DFT results

According to r2SCAN, orthorhombic sodium tantalate(101) surface (Pnma, No. 62) has a specific surface energy of 1.1 J/m^2. At the r2SCAN level, the (11-20) surface of rhombohedral NaSr3RuO6 (sodium strontium ruthenium oxide) (R-3c, No. 167) shows a specific surface energy of 1.0 J/m^2. At the r2SCAN level, the (110) surface of La2Zr2O7 (Fd-3m) shows a specific surface energy of 1.3 J/m^2. At the r2SCAN level, the (001) surface of ZrVN (P4/nmm) shows a specific surface energy of 1.5 J/m^2. According to r²SCAN+rVV10, the (010) surface of CdAlBiTe (Pmn21) has a specific surface energy of 0.3 J/m^2. At the PBEsol level, the (10-11) surface of hexagonal ThRu3Si2 (thorium ruthenium silicide) (P6/mmm, No. 191) shows a specific surface energy of 2.3 J/m^2. According to r²SCAN+rVV10, monoclinic Mg2Pb2As3P(001) surface (C2, No. 5) (remark: may be polar) has a specific surface energy of 0.7 J/m^2. At the r2SCAN level, the (01-13) surface of trigonal Nd3MgIn2 intermetallic (P-3m1, No. 164) shows a specific surface energy of 1.0 J/m^2.